First-principles data

MgCu2O4 [Imma], neutral Li interstitial, 28-atom cell / HSE / electronic density of states near the Fermi level (within about 0.4 eV) 0.047 states/eV per atom / spin polarization near EF -35.67 % / M_tot per cell 5 Bohr magnetons / largest atomic spin magnetic moment 1.046 Bohr magnetons
LaAgAl4Ge2 [R-3m], neutral antisite Ge on the Al sublattice (Ge_Al) (4-fold site), 32-atom supercell, elemental reference states / rMS-RPBEl (remark: doubtful: it includes the strain energy of another functional's geometry) / E_form 0.89 eV
Ca3Mg2Ga [Cmmm] / GGA-PBEsol / atomic volume 27.6 A^3/atom
MgBe2P2(11-20) slab [P-3m1], 5.4 Å slab / HSEsol / calculated Eg 1.08 eV